First-principles data

At the r²SCAN level, Ag₂MgSiTe₄ [I4̄, No. 82] (temperature: 300) shows a c-axis phonon thermal conductivity κph at T = 300 K (Boltzmann transport equation, r²SCAN meta-GGA) of 0.99 W/(m·K). According to r²SCAN, Ag₃Mn₂O₄S₄Sr₄ [Ibam, No. 72] has a theoretical density of 5.40 g/cc, an E_compound − E_competing phases of 42 meV per atom, an E_coh of 4.55 eV atom⁻¹ and a N(EF) of 0.04 per eV per atom. According to r²SCAN, BiNaTe₂ [R3̄m, No. 166] has a G-modulus of 18 GPa and a modulus of elasticity in tension of 45 GPa. According to r²SCAN, Al₅Co₄Fe [P4/mmm, No. 123] has a maximum magnetic moment on an individual atom of 2.08 μ_B, a magnetic polarization J of 0.00 T, a modulus of the electron spin polarization P(EF) of 0.00 % and an E(lowest non-FM order) − E(FM) of -19 meV per magnetic atom. According to HSE, Ag₂GaInO₄ [P2/m, No. 10] has a calculated band gap of 1.68 eV. According to r²SCAN, the (001) face of lithium monophosphide [P2₁/c, No. 14] has a surface energy σ of 0.36 J m⁻². According to r²SCAN, AsSiTa [P4/nmm, No. 129] has a theoretical density of 9.77 g/cc, an E_compound − E_competing phases of -48 meV per atom, an E_coh of 5.71 eV atom⁻¹ and a N(EF) of 0.24 per eV per atom. Measurements on AlP (cubic, F-43m) find a thermal conductivity of 92 W/(m K). Measurements on AlP (zincblende, F-43m) find a thermal conductivity of 90 W/(m K) (298 K). According to HSE, NiAs-type AlP [P63/mmc] (remark: without scattering by electrons; metallic, and in good metals electrons carry most of the heat; the lattice part leaves out scattering by electrons, so may be too high) has a charge-carrier thermal conductivity LσT at 300 K calculated with r²SCAN of 21.00 W/(m·K), a κL along a at 300 K (HSE06, BTE) of 6.80 W/(m·K), a κL along b at 300 K (BTE, HSE06) of 6.80 W/(m·K), a phonon thermal conductivity along c at 300 K from Boltzmann transport calculations with the HSE06 hybrid functional of 9.37 W/(m·K), an average isotopically pure lattice thermal conductivity at 300 K (BTE, HSE06) of 7.65 W/(m·K) and a κL along the highest-κL direction (BTE, HSE06, 300 K) of 9.37 W/(m·K). According to Meep, on r2SCAN, GaMn₂Zn [P4/mmm, No. 123] has a wire-grid polarizer extinction ratio at 193 nm of 17.0 dB and a wire-grid transmission for the passed polarisation at 193 nm of 30 %. At the r2SCAN+rVV10 level, Cs₃ErO₃ [C2/m, No. 12] (remark: 4f moments left out) shows a total magnetic moment per atom of 0.00 μ_B/atom. At the r²SCAN level, FeO₃Rb₃ [C2/m, No. 12] shows a cell volume per atom of 20.0 Å³/atom. At the r2SCAN+rVV10 level, As₂Ni₅Sn [Immm, No. 71] shows a formation enthalpy of -0.24 eV atom⁻¹. According to r²SCAN, As₂ErNi₄ [P4₂/mnm, No. 136] has a phonon-limited electrical resistivity at 300 K in the lowest-resistivity direction of 23.96 μΩ cm. At the r²SCAN level, AlN₄Zr₃ [Pm3̄m, No. 221] shows a formation enthalpy of -1.56 eV atom⁻¹. According to Boltzmann equation in r2SCAN, with Ca's mass set to 87.6, double perovskite Ca₂O₆SbSc (temperature: 300, mass of: Ca, mass: 87.6) has a relative coherence contribution to the lattice thermal conductivity at 300 K (BTE, r2SCAN, one element's mass changed) of 7.60 %, a relative weight of four-phonon processes in the scattering of heat-conducting phonons at 300 K after changing the mass of one atomic species (r2SCAN Boltzmann transport) of 7.9 %, a mean free path Λ50 at which the normalized cumulative κ_lat reaches 0.5 (r²SCAN BTE, one element's mass modified, T = 300 K) of 66.7 nm, an a-axis lattice thermal conductivity κ_lat at 300 K with mass substitution on one element (r2SCAN, phonon BTE) of 5.43 W/(m·K), a r2SCAN lattice thermal conductivity κ_lat in the b direction at 300 K from the Boltzmann transport equation with one element's mass altered of 5.47 W/(m·K) and a κph ∥ c (300 K, phonon BTE, DFT-r2SCAN, modified mass for one element) of 5.79 W/(m·K). According to HSE, As₂Ba₃Cr₂O₅Sc₂ [I4/mmm, No. 139] has a calculated band gap of 0.00 eV.